Calculated properties

When KLaHf2O6 in #123 is calculated with DFT-PBEsol, the formation energy from the elements is -3.40 eV atom⁻¹.
We ran PBE+SOC on a two-dimensional crystal of platinum diselenide and found that its IP is 5.53 eV.
We ran WC on TaWCrN3 in #156 and found that its density of electronic states g(E) within roughly 0.2 eV on either side of the Fermi level is 0.470 states/eV per atom.
When silicon diselenide in #72 is calculated with PBE+D3(BJ), the min. optical phonon freq. at Γ (imag. as negative) is 56.31 cm-1, the one-third of the trace of the high-frequency dielectric tensor is 5.618 and the direction-averaged n(0) is 2.370.